{"compound": "monoclinic Ag2CuO4", "space_group": "P2_1/c", "method": "r2SCAN+U", "magnetic energy difference ΔE = E_other − EFM (lowest-energy other order) [meV per magnetic atom]": -22}
{"compound": "tetragonal Cu2ZnNiO4", "space_group": "P4_122", "method": "r2SCAN+U", "magnetic energy difference ΔE = E_other − EFM (lowest-energy other order) [meV per magnetic atom]": -79}